Q: What does TASK give for substitutional C on the O site near the amorphous Al2O3/bixbyite In2O3(001) interface (0.4 Å deep in a-Al2O3, measured from interface 1) (remark: one site in one model; includes a wider rearrangement of the stack; the same calculation in HSE06 missed its lab check)?
A: The transition level above valence band of bixbyite In2O3 (+4/-2) is 2.05 eV.